DFT results

* Ca-doped polar orthorhombic Hf₀.₇₅Zr₀.₂₅O₂ (Pca2₁) with Ca on 3.12% of cation sites and charge-compensating vacancies on 1.56% of O sites, stress-free, one SQS (Hf₂₃Zr₈CaO₆₃), homogeneous switching, polar layers become spacers and spacers become polar: r2SCAN+rVV10 mean travel of the anions relative to the cations 0.538 Å, effective charge of an anion over its travel -1.95 e
* nitrogen-doped polar orthorhombic HfO₂ (space group Pca2_1), N on 3.12% of anion sites, compensating V_O on 1.56% of O sites, (111) film, 0% biaxial strain, Hf₃₂O₆₁N₂ supercell, uniform polarization reversal via the tetragonal phase: r2SCAN+rVV10 mean travel of the anions relative to the cations 0.539 Å, effective charge of an anion over its travel -1.96 e
* Y-doped polar orthorhombic HfO₂ (Pca2₁) with Y on 6.25% of cation sites and charge-compensating vacancies on 1.56% of O sites, (111) layer under equibiaxial strain of +2%, one Hf₃₀Y₂O₆₃ special quasi-random cell, domain-wall-free polarization reversal through the tetragonal phase: r2SCAN+rVV10 (remark: the tetragonal structure is distorted) mean travel of the anions relative to the cations 0.492 Å, effective charge of an anion over its travel -1.93 e
* La-doped polar orthorhombic HfO₂ (Pca2₁) with La on 6.25% of cation sites and charge-compensating vacancies on 1.56% of O sites, biaxially strained (-2%) (111) film, single Hf₃₀La₂O₆₃ SQS, coherent polarization reversal, O-crossing path through Pbcm (cation planes traversed): r2SCAN+rVV10 mean travel of the anions relative to the cations 0.659 Å, effective charge of an anion over its travel -2.05 e
* polar orthorhombic (Pca21) HfO2 with In on 6.25% of the cation sites and compensating vacancies on 1.56% of the O sites, (111) film at -2% biaxial strain, one quasi-random Hf30In2O63 cell, uniform polarization reversal with the polar and spacer layers swapping roles: r2SCAN+rVV10 mean travel of the anions relative to the cations 0.562 Å, effective charge of an anion over its travel -1.95 e
* ZrO₂ (polar orthorhombic, No. 29) doped with Ba and W on 3.12% and 3.12% of the cation sites respectively, stress-free, one SQS (Zr₃₀BaWO₆₄), homogeneous switching, polar layers become spacers and spacers become polar: r2SCAN+rVV10 mean travel of the anions relative to the cations 0.572 Å, effective charge of an anion over its travel -1.96 e
* polar orthorhombic (Pca21) HfO2 with Gd on 6.25% of the cation sites and compensating vacancies on 1.56% of the O sites, (001) film at +2% biaxial strain, one quasi-random Hf30Gd2O63 cell, uniform polarization reversal through the tetragonal structure: r2SCAN+rVV10 (remark: the tetragonal structure is distorted) mean travel of the anions relative to the cations 0.497 Å, effective charge of an anion over its travel -1.86 e
* (Mg, Zr)-codoped w-AlN with Mg on 16.7% and Zr on 16.7% of cation sites, biaxially strained (-1%) (0001) film, single Al₃₂Mg₈Zr₈N₄₈ SQS, coherent polarization reversal through the layered hexagonal phase: r2SCAN+rVV10 mean travel of the anions relative to the cations 1.158 Å, effective charge of an anion over its travel -2.96 e
* HfO₂ in the polar orthorhombic Pca2_1 structure with La replacing 3.12% and Y replacing 3.12% of the cations, charge-balanced by vacancies on 1.56% of the O sites, zero external stress, single Hf₃₀LaYO₆₃ SQS cell, concerted ferroelectric switching by O migration across the cation layers via Pbcm: r2SCAN+rVV10 mean travel of the anions relative to the cations 0.689 Å, effective charge of an anion over its travel -2.05 e
* wurtzite AlN with Hf on 2.08% of the cation sites and C on 2.08% of the anion sites, stress-free, one quasi-random Al47HfCN47 cell, uniform polarization reversal through the layered hexagonal structure: r2SCAN+rVV10 mean travel of the anions relative to the cations 1.158 Å, effective charge of an anion over its travel -2.99 e
* (Zn, W)-codoped w-GaN with Zn on 6.25% and W on 2.08% of cation sites, σ = 0, Ga₄₄Zn₃WN₄₈ SQS (one configuration), homogeneous P reversal, wurtzite → h-BN-like → inverted wurtzite: r2SCAN+rVV10 mean travel of the anions relative to the cations 1.273 Å, effective charge of an anion over its travel -2.98 e
* Pca2₁ Hf₀.₇₅Zr₀.₂₅O₂ with 6.25% Si on the cation sites, σ = 0, Hf₂₃Zr₇Si₂O₆₄ SQS (one configuration), homogeneous P reversal through P4_2/nmc: r2SCAN+rVV10 (remark: the tetragonal structure is distorted) mean travel of the anions relative to the cations 0.449 Å, effective charge of an anion over its travel -1.93 e
* HfO₂ (polar orthorhombic, No. 29) doped with Y and V on 3.12% and 3.12% of the cation sites respectively, stress-free, one SQS (Hf₃₀YVO₆₄), homogeneous switching, polar layers become spacers and spacers become polar: r2SCAN+rVV10 mean travel of the anions relative to the cations 0.537 Å, effective charge of an anion over its travel -1.93 e
* polar orthorhombic (Pca21) HfO2 with La on 6.25% of the cation sites, compensating vacancies on 1.56% of the O sites and uncompensated vacancies on 1.56% of the O sites, stress-free, one quasi-random Hf30La2O62 cell, uniform polarization reversal with oxygen crossing the cation planes, through Pbcm: r2SCAN+rVV10 (remark: an electronic state is unsure) mean travel of the anions relative to the cations 0.675 Å, effective charge of an anion over its travel -2.26 e
* Pca2₁ Hf₀.₅Zr₀.₅O₂ with 12.5% Ti on the cation sites, (111) layer under equibiaxial strain of -2%, one Hf₁₄Zr₁₄Ti₄O₆₄ special quasi-random cell, domain-wall-free polarization reversal through the tetragonal phase: r2SCAN+rVV10 (remark: the tetragonal structure is distorted) mean travel of the anions relative to the cations 0.599 Å, effective charge of an anion over its travel -1.98 e
* Be-doped polar orthorhombic Hf₀.₅Zr₀.₅O₂ (Pca2₁) with Be on 3.12% of cation sites and charge-compensating vacancies on 1.56% of O sites, (111) layer under equibiaxial strain of +2%, one Zr₁₆Hf₁₅BeO₆₃ special quasi-random cell, domain-wall-free polarization reversal through the tetragonal phase: r2SCAN+rVV10 mean travel of the anions relative to the cations 0.437 Å, effective charge of an anion over its travel -1.96 e
* Mg-doped polar orthorhombic Hf₀.₅Zr₀.₅O₂ (Pca2₁) with Mg on 3.12% of cation sites and charge-compensating vacancies on 1.56% of O sites, (001) layer under equibiaxial strain of +1%, one Zr₁₆Hf₁₅MgO₆₃ special quasi-random cell, domain-wall-free polarization reversal through the tetragonal phase: r2SCAN+rVV10 mean travel of the anions relative to the cations 0.520 Å, effective charge of an anion over its travel -1.92 e
* wurtzite ZnO with Ca on 25% of the cation sites, (0001) film at -1% biaxial strain, one quasi-random Zn36Ca12O48 cell, uniform polarization reversal through the layered hexagonal structure: r2SCAN+rVV10 mean travel of the anions relative to the cations 1.196 Å, effective charge of an anion over its travel -2.00 e
* Nd-doped polar orthorhombic HfO₂ (Pca2₁) with Nd on 6.25% of cation sites and charge-compensating vacancies on 1.56% of O sites, ε = 0% (biaxial), (111) film, Hf₃₀Nd₂O₆₃ SQS supercell, uniform P reversal, spacer and polar layers trading places: r2SCAN+rVV10 mean travel of the anions relative to the cations 0.531 Å, effective charge of an anion over its travel -1.94 e
* polar orthorhombic (Pca21) Hf₀.₅Zr₀.₅O₂ with Sc on 6.25% of the cation sites and Cl on 3.12% of the anion sites, σ = 0, Hf₁₅Zr₁₅Sc₂O₆₂Cl₂ SQS (one configuration), homogeneous P reversal through P4_2/nmc: r2SCAN+rVV10 (remark: the tetragonal structure is distorted) mean travel of the anions relative to the cations 0.589 Å, effective charge of an anion over its travel -1.87 e
* Hf₀.₅Zr₀.₅O₂ (polar orthorhombic, No. 29) doped with Mg and Ta on 6.25% and 12.5% of the cation sites respectively, stress-free, one SQS (Hf₁₃Zr₁₃Ta₄Mg₂O₆₄), homogeneous switching, polar layers become spacers and spacers become polar: r2SCAN+rVV10 mean travel of the anions relative to the cations 0.551 Å, effective charge of an anion over its travel -1.97 e
* ferroelectric orthorhombic (Pca2_1) Hf₀.₅Zr₀.₅O₂ with 3.12% uncompensated oxygen vacancies (per O site), biaxially strained (-2%) (001) film, single Hf₁₆Zr₁₆O₆₂ SQS, coherent polarization reversal, O-crossing path through Pbcm (cation planes traversed): r2SCAN+rVV10 mean travel of the anions relative to the cations 0.689 Å, effective charge of an anion over its travel -1.97 e
* Sr-doped polar orthorhombic Hf₀.₅Zr₀.₅O₂ (Pca2₁) with Sr on 3.12% of cation sites and charge-compensating vacancies on 1.56% of O sites, ε = 0% (biaxial), (111) film, Zr₁₆Hf₁₅SrO₆₃ SQS supercell, uniform P reversal, spacer and polar layers trading places: r2SCAN+rVV10 mean travel of the anions relative to the cations 0.537 Å, effective charge of an anion over its travel -1.96 e
* Pca2₁ HfO₂ with 12.5% Ce on the cation sites, (001) layer under equibiaxial strain of +2%, one Hf₂₈Ce₄O₆₄ special quasi-random cell, domain-wall-free polarization reversal through the tetragonal phase: r2SCAN+rVV10 (remark: the tetragonal structure is distorted) mean travel of the anions relative to the cations 0.500 Å, effective charge of an anion over its travel -1.84 e
* ZrO₂ (polar orthorhombic, No. 29) doped with Mg and W on 6.25% and 6.25% of the cation sites respectively, stress-free, one SQS (Zr₂₈Mg₂W₂O₆₄), homogeneous switching, polar layers become spacers and spacers become polar: r2SCAN+rVV10 mean travel of the anions relative to the cations 0.552 Å, effective charge of an anion over its travel -1.99 e
* polar orthorhombic (Pca21) ZrO2 with Se on 1.56% of the anion sites, stress-free, Zr32O63Se cell, uniform polarization reversal with oxygen crossing the cation planes, through Pbcm: r2SCAN+rVV10 mean travel of the anions relative to the cations 0.661 Å, effective charge of an anion over its travel -2.04 e
* (Ca, Sn)-codoped w-AlN with Ca on 16.7% and Sn on 16.7% of cation sites, σ = 0, Al₃₂Ca₈Sn₈N₄₈ SQS (one configuration), homogeneous P reversal, wurtzite → h-BN-like → inverted wurtzite: r2SCAN+rVV10 mean travel of the anions relative to the cations 1.213 Å, effective charge of an anion over its travel -3.00 e